Ru2Mg2O7 (space group No. 98), double counting: fixed, bands: pbesol, kelvin: 600 by PBEsol+DMFT at 600 K with a fixed double counting => magnetic ions' share of the states at the poorer edge of the gap by DMFT, taken as 0 if there is no gap or a wide band sets it 0.00 %
Sb (space group No. 217) by r2SCAN+rVV10 => bulk modulus 9 GPa [observed: Sb (R-3m): bulk modulus 42 GPa (298 K)]